the RPA on the rivals' mixture (on r2SCAN's orbitals) gives ordered MgSe0.5S0.5 (P-4m2, no. 115) a RPA energy with respect to decomposition products of 33 meV per atom. the RPA on the rivals' mixture (on r2SCAN's orbitals) predicts that Hg3BeS4 (mercury beryllium sulfide) (I-42m, no. 121) has a RPA energy with respect to decomposition products of 50 meV per atom.